First-principles data

r²SCAN gives Pd2Co3La in No. 65 (under uniaxial strain of -1% in the [010] direction) a lowest optical phonon frequency at Γ (imaginary shown as negative) of 70.49 1/cm.
HSE06 gives CuIrTa in No. 63 a compression modulus of 241 GPa.